Simulation summary

Calculations on a Ga atom (bonded to 4 O; 3.50 Å from the defect) at an O vacancy (charge +2; the missing O was bonded to 3 Ga; nearest metals Ga at 1.8 Å, Ga at 1.9 Å, Ga at 3.3 Å, Ga at 3.5 Å and Ga at 3.6 Å) in a-InGaO (In:Ga = 1:5) with r2SCAN (remark: not checked against measurements; a learned potential made the glass; includes a lasting rearrangement of the glass; without the cell's charged background, about 0.2 eV higher per unit of positive charge; with the core hole its sign may differ) yield an initial-state Ga 1s binding-energy shift (relative to its element's mean in the defect-free film) of 0.11 eV and an initial-state Ga 1s binding-energy shift (relative to the same atom without the defect) of -0.14 eV.

With r2SCAN, we obtain for an O atom (bonded to 1 In and 2 Ga; 3.89 Å from the defect) at interstitial H (charge +1; as a hydroxyl; nearest metals In at 2.7 Å, In at 2.7 Å, In at 2.8 Å, Ga at 3.0 Å and Ga at 3.4 Å) in a-InGaO (In:Ga = 1:1) (remark: such values missed their lab check; a learned potential made the glass) a quadrupole coupling C_Q of ¹⁷O of 5.09 MHz and a field-gradient asymmetry η of 0.15.

With r²SCAN+rVV10, we obtain for the band of the Hf-Cl stretch of Cl bonded to Hf (mixed with the torsion of OH bonded to Si; one mode per cell) at the reacting site after the step O-HfCl3* + O → O-HfOCl2* + Cl (earlier: HfCl4 binds at O-H and loses Cl as HCl) on SiO$_{2}$(101) (α-cristobalite, 4.9 single silanols/nm²) (1.6 nm² per periodic cell) (remark: the product may have lower forms; less sure, as it couples to atoms that were held) a share of the named motion in the band of 71 %.

With r2SCAN, we obtain for titanium impurity atoms dissolved in ZrC (#225) (element-rich limits at μ$_{i}$ = μ$_{i}$(pure element) or where a vacancy formation energy reaches zero, other compounds neglected) (remark: this method missed its lab check; this route is in doubt) an equilibrium activation energy of diffusion by Zr vacancies, from its most stable site (Zr-rich) of 12.00 eV and an equilibrium activation energy of diffusion by Zr vacancies, from its most stable site (C-rich) of 10.85 eV.

With HSE06 ΔSCF on r²SCAN+rVV10 geometries, we obtain for a C atom (in C6H16N2Zr; bonded to 3 H and C; one of 2 alike) of the adsorbed product of the step O-H* + O-Zr(NEtMe)3* → (O)2Zr(NEtMe)2* + HNEtMe (earlier: Zr(NEtMe)4 binds at O-H and loses NEtMe as HNEtMe) on non-crystalline InGaZnO$_{4}$ carrying 6.9 OH per nm² of surface (adsorption density 0.86 nm⁻²) (remark: its lab check passed, but had no case like this; one small patch, and a learned potential made the glass; the surface is metastable, as it has a lower form; the product may have lower forms) a core-level C 1s binding energy (from the vacuum level of the adsorbate-free surface, calibrated to one measured line) of 289.22 eV.

With r2SCAN, we obtain for vanadium (V, which isn't a vacancy) on Nb's site next to a vacancy of Nb in Nb (Im-3m) (in the lowest form on its migration path) a local moment on the solute of 1.5 μB and a change in the total moment from the defect of 1.9 μB.

Calculations on an ordered monolayer of the carboxylic acid C13H10O2 (R-COOH → RCOO* + ½ H2, R = biphenyl-4-yl) on bare Au(111) (3.92 molecules per nm², 2 per cell) with rev-vdW-DF2 (remark: this kind of calculation missed its lab check; such tilts were far too large; without the herringbone reconstruction) yield a mean tilt of the tails from the surface normal of 17 degrees.

Calculations on the oxidation of the Ge–Si bond in GeH$_{3}$-SiH$_{3}$ (a cluster model of SiGe) by aqueous H$_{2}$O$_{2}$ in the presence of F⁻ (nonconcerted oxidation, 3 additional explicit H₂O, 1 M preformed etchant complex) with ωB97M-V/C-PCM//B3LYP-D4 (remark: this method missed its lab check) yield a Gibbs energy of the product complex relative to the separated reactants (25 °C) of -389.4 kJ/mol.

With r²SCAN+rVV10//rev-vdW-DF2, we obtain for the surface reaction C$_{2}$H$_{5}$(a) → C$_{2}$H$_{4}$(a) + H(a) on the Si termination of HfSi(210) (unit cell axes b < c < a) (remark: the same calculation in rev-vdW-DF2 missed its lab check) an activation barrier from the adsorbed reactant of 0.48 eV.

With ωB97M-V//r²SCAN+rVV10, we obtain for the ligand transfer F* + GaCl3 → Cl* + GaFCl2, which hands Cl to a top In atom (originally bonded to 6 F) on InF$_{3}$ (01-12) (1.17 nm² slab cell) (remark: not checked against measurements) an energy of the most strongly bound state found (relative to the separated reactants) of -2.14 eV and a reaction energy (from the most strongly bound state found to the separated products) of 2.17 eV.

Calculations on Si on O's site in alpha-NbO2 (I41/a) (on the 16f site with 3 Nb neighbours at a mean 2.04 Å) with DD-RSH-CAM (remark: this charge state isn't settled) yield a distance from the Si atom to its nearest neighbour, O (charge 0) of 1.75 Å and a displacement of the Si atom from the lattice site (charge 0) of 1.36 Å.

With harmonic transition-state theory on rev-vdW-DF2, we obtain for the reaction ZrCl* + H* → Zr* + HCl* on Al-terminated D023-ZrAl3(110) (remark: this method missed its lab check on barriers; a lower minimum lies just before the saddle; no saddle was found on the path) a log10 of the forward rate constant in s⁻¹ (200 °C, per site at unit coverages) of -13.9, a log10 of the forward rate constant in s⁻¹ (300 °C, per site at unit coverages) of -8.9 and a log10 of the forward rate constant in s⁻¹ (400 °C, per site at unit coverages) of -5.4.

Calculations on an adlayer of atomic N on Al/Cu-terminated θ-CuAl$_{2}$(101) (slab cell with a surface area of 1.41 nm²) with rev-vdW-DF2 (remark: not checked against measurements; the surface itself rearranges; at best metastable in rev-vdW-DF2; lies above a mixture of thinner and denser layers in rev-vdW-DF2) yield a mean formation energy per adsorbate (2.1 per nm², against N2(g)) of -1.13 eV.

With HSE06, we obtain for V_O with 2 N substituting for 2 adjacent O, near the amorphous Al$_{2}$O$_{3}$/amorphous In$_{3}$GaZn$_{2}$O$_{8}$ interface (depth in a-In$_{3}$GaZn$_{2}$O$_{8}$ = 0.4 Å, relative to interface 1) (remark: one site in one model; shallow levels aren't counted; involves a charge at which two N have bonded as N2 or its anion; includes a wider rearrangement of the stack) a stable charge with the Fermi level at the VBM of amorphous In3GaZn2O8 of 6 e.

With RPBE//rev-vdW-DF2, we obtain for the elementary step Al(CH$_{3}$)$_{2}$Cl* → Al(CH$_{3}$)Cl* + CH$_{3}$* over Al/Ni-terminated NiAl(110) at an iPr-dad precoverage of 1.2 per nm² (1.64 nm² cell, iPr-dad: 1,4-diisopropyl-1,4-diazabutadiene) (remark: the reactant is unbound in this method, so this means little) an activation barrier from the adsorbed reactant of 0.47 eV.

With r²SCAN+rVV10, we obtain for a cluster of 5 Ti atoms on a MoSe$_{2}$ monolayer (lowest-energy non-flat-lying structure) a shortest Ti-Ti distance within the cluster of 2.48 Å, a shortest distance to a surface Se atom of 2.39 Å, a net Bader charge on the cluster of 2.84 e, a net Hirshfeld spin moment on the cluster of 5.4 μB and an adhesion energy against the free cluster frozen in this shape (positive if bound) of 5.99 eV.

With LAK with a full core hole on r²SCAN geometries, we obtain for an O atom (neighbours Ga at 1.79 Å (which has 4 O), Zn at 1.96 Å (4 O), Zn at 1.99 Å (4 O), Zn at 2.38 Å (5 O)) in amorphous Ga-Zn oxide (Ga:Zn = 5:1) (defect-free, quenched sample 6, 1 eV broadening, energy scale calibrated to ZnO's measured peak) (remark: such values missed their lab check; a learned potential made the glass) an onset of the O K-edge absorption (where the cross-section reaches 0.25 Mb) of 532.09 eV, a centroid of the O K-edge absorption (over 528 to 548 eV) of 538.45 eV and a peak energy of the O K-edge absorption (the only peak) of 535.0 eV.

Calculations on aluminum-site lead (Pb$_\text{Al}$) in AlN (q = -1) with PBEsol (partly with r²SCAN force constants) + T-matrix (remark: not checked against measurements; the defect's scattering is probably a little low; a charged defect's resonance can depend on the cell's size) yield a lowest resonant phonon-scattering frequency (sharp or broad, from the scattering phase shifts) of 2.1 THz.

Calculations on an O atom (bonded to 3 Ga; 2.84 Å from the defect) at an O vacancy with one H 2.4 Å away (charge -1; as H on metal; the missing O was bonded to 4 Ga; the metals nearest to the vacant site are Ga at 1.2 Å, Ga at 1.5 Å, Ga at 3.2 Å, Ga at 3.4 Å and Ga at 3.4 Å) in amorphous form of Ga$_{2}$O$_{3}$ with r2SCAN (remark: not checked against measurements; a learned potential made the glass; metals trap two of the electrons; without the cell's charged background, about 0.2 eV higher per unit of positive charge; with the core hole its sign may differ) yield an initial-state O 1s binding-energy shift (relative to its element's mean in the defect-free film) of 0.29 eV and an initial-state O 1s binding-energy shift (relative to the same atom without the defect) of -0.12 eV.

Calculations on the gas-phase ligand exchange MoH2(EtCp)2 + AlH3 → MoH3(EtCp) + AlH2(EtCp) with ωB97X-D3(BJ) yield a Mo-C distance (reacting bond in the first reactant) of 2.22 Å, a Mo-C Mayer bond order (reacting bond in the first reactant) of 2.37, a Hirshfeld charge on the Mo in the first reactant of 0.35 e, a Al-H distance (reacting bond in the second reactant) of 1.59 Å, a Al-H Mayer bond order (reacting bond in the second reactant) of 0.95 and a Hirshfeld charge on the Al in the second reactant of 0.49 e.

With optB88-vdW on rev-vdW-DF2 geometries, we obtain for an ordered monolayer of the carboxylic acid C7H5F9O2 (R-COOH → RCOO* + ½ H2, R = 1H,1H,2H,2H-perfluorohexyl) on bare RuAl(110) surface (remark: this kind of calculation missed its lab check; r2SCAN+rVV10's magnetism here may be an artefact) a packing density with the lowest energy per molecule (out of 2.28, 2.66 and 3.19) of 3.19 molecules/nm².

Calculations on the Si-terminated ZrSi$_{2}$(021) surface with one Si atom at 5.3 Å depth replaced by As (lattice constants c < a < b) with BEEF-vdW on rescaled rev-vdW-DF2 geometries (remark: the same calculation in rev-vdW-DF2 missed its lab check on pure metals) yield a substitution energy (As taken from gaseous AsH3 minus 3/2 H2, Si returned to solid Si) of -0.79 eV.

Calculations on the gas-phase protolysis Nb(CH3O)Cl4 + CH3OH → Nb(CH3O)2Cl3 + HCl with ωB97X-D3(BJ) yield a reaction entropy at 298 K and 1 bar of -26.7 J/(mol K) and a zero-point contribution to the reaction enthalpy of -9.1 kJ/mol.

Calculations on hafnium-site bismuth (Bi$_\text{Hf}$) in HfSiO$_{4}$ (#141) (charge 0, spin 1/2, about D2d symmetry, nucleus: O with 1 Si at 1.63 Å, 1 Hf at 2.12 Å and 1 Bi at 2.35 Å, 2.35 Å from the atom with the most spin, mean of 4 alike) with r²SCAN on HSE06 geometries yield a quadrupole coupling eQVzz/h of ¹⁷O of 2.99 MHz and a net spin on the atom (in its Voronoi cell) of 0.061 electrons.

Calculations on the bcc Mo(001) / 6.7 N atoms per nm² / bcc Mo(001) junction (listed from the bottom up, close-packed rows parallel) with r2SCAN (remark: an idealized interface; a lower electronic state may exist) yield a net Bader charge per area of the N of -10.4 e/nm².

With r2SCAN, we obtain for Ti on Ga's site in Ga3AlP4 (P-43m) (an ordered alloy) a Bader charge of the Ti atom (defect charge +1) of 1.65 e, a Bader charge of the Ti atom (defect charge 0) of 1.53 e and a Bader charge of the Ti atom (defect charge -1) of 1.35 e.

With r²SCAN+rVV10, we obtain for polar o-Hf$_{0.5}$Zr$_{0.5}$O$_{2}$ co-doped on the cation sublattice with Y (3.12%) and P (3.12%) (zero stress, single Hf$_{15}$Zr$_{15}$YPO$_{64}$ SQS, homogeneous polarization switching via the tetragonal phase) a mean travel of the anions relative to the cations of 0.458 Å and an effective charge of an anion over its travel of -1.93 e.

Calculations on an O atom (bonded to 1 In and 2 Ga; 3.63 Å from the defect) at interstitial H (charge +1; as a hydroxyl; nearest metals Ga at 2.4 Å, Ga at 2.5 Å, In at 3.0 Å, Ga at 3.2 Å and Ga at 3.3 Å) in amorphous In-Ga oxide (In:Ga = 1:2) with LAK on r²SCAN geometries (remark: such values missed their lab check; a learned potential made the glass; includes a lasting rearrangement of the glass) yield a quadrupole coupling C_Q of ¹⁷O of 3.61 MHz.

Calculations on an O atom (bonded to 4 Zn at 1.91 to 2.17 Å) in a-GaZnO (Ga:Zn = 1:2) (defect-free quenched configuration #3) with HSE06 on r²SCAN geometries (remark: such values missed their lab check; a learned potential made the glass) yield a quadrupole coupling C_Q of ¹⁷O of 1.39 MHz.

Calculations on the etch step (*Ge)2(*GeF)GeF + HCl(g) → (*Ge)2GeClF + *GeHF (HCl breaking the Ge-Ge dimer bond) on F/Ge(100)-(2×1) with F-Ge-Ge-F dimers (A$_{cell}$ = 1.28 nm²) with r²SCAN+rVV10 yield a length of the new Ge-Cl bond in the product of 2.15 Å and a length of the new Ge-H bond in the product of 1.52 Å.

Calculations on silicon-site iron (Fe$_\text{Si}$) in 3C-SiC (#216) (3C polytype, charge +2, spin 1, about Td symmetry, nucleus: Si with 4 C at 1.87 to 1.92 Å, 3.11 Å from the atom with the most spin, mean of 12 alike) with PBEsol on HSE06 geometries (remark: may be spin-contaminated) yield a net spin on the atom (in its Voronoi cell) of 0.013 electrons.

With RPBE//r²SCAN+rVV10, we obtain for the reaction HCl(g) → HCl(surface, split or whole) on Si0.5Ge0.5(100)-(2×1), with one H on each dimer atom, after adsorbing 3.3 HCl per nm² (1.23 nm² cell) (remark: r2SCAN+rVV10 missed its lab check on metals; a rebuilt layer, which a real surface needn't reach; one random arrangement of the alloy) a mean reaction energy (from zero up to this coverage) of -0.42 eV and a mean reaction energy (from 2.4 per nm² up to this coverage) of -0.02 eV.